We ran DD-PBE0 on HSE06 geometries on an antimony substitutional on hafnium in hafnon (HfSiO4) (charge 0, spin 1/2, about D2d symmetry, nucleus: Sb with 8 O at 2.15 to 2.32 Å, part of the defect and with the most spin) (remark: this charge is never the stable one) and found that its CQ(¹²¹Sb) is -54.4 MHz and its site spin magnetisation (Voronoi-cell integration) is 0.356 electrons.
We ran PBEsol on HSE06 geometries on the zinc-antimony pair (Zn_Sn–Sb_Sn) in tetragonal rutile SnO2 (charge 0, spin 1/2, about Cs symmetry, nucleus: Sb with 6 O at 1.94 to 2.03 Å, part of the defect, 4.99 Å from the atom with the most spin) and found that its CQ(¹²¹Sb) is -59.8 MHz and its site spin magnetisation (Voronoi-cell integration) is 0.000 electrons.